## F absorbed interstitially just under the Si-terminated PtSi(011) surface, axes b < a < c, F adlayer of 10.1 atoms/nm² (8 per cell), minimum-energy site ≤ 2.37 Å deep for the most weakly bound atom, with the rest left on the surface
rev-vdW-DF2 results
remark: the layer reconstructs the surface, and other reconstructions may be lower; metastable, as a structure with a displaced host atom lies lower
greatest distance moved by a host atom under the combined influence of the cell's F atoms: 1.88 angstrom
lattice distortion energy of the host per cell, induced by all F atoms together: 3.53 eV

## interstitial fluorine just below the Al/Ni-terminated (110) surface of NiAl, weakest-bound of 4 F_ads per cell (5.7 nm⁻²) taken to its lowest-energy F_sub site ≤ 2.15 Å deep, the rest remaining F_ads
rev-vdW-DF2 results
greatest distance moved by a host atom under the combined influence of the cell's F atoms: 0.79 angstrom
lattice distortion energy of the host per cell, induced by all F atoms together: 2.45 eV

## subsurface N interstitial in Mo(100), 1.3 N nm⁻², minimum-energy site for 2.15 Å ≤ depth ≤ 4.3 Å
rev-vdW-DF2 results
maximum host-atom displacement: 0.48 angstrom
energy cost of distorting the host lattice: 1.46 eV

## interstitial Si in the subsurface region of the Al-terminated γ-TiAl (110) surface, indices of the four-atom cell, 1.5 Si atoms/nm², most stable site 2.15 to 5 Å deep
rev-vdW-DF2 results
remark: a whole plane shifted sideways, so it may depend on the slab's size; metastable, as a structure with a displaced host atom lies over 1 eV lower
maximum host-atom displacement: 0.81 angstrom
energy cost of distorting the host lattice: 3.73 eV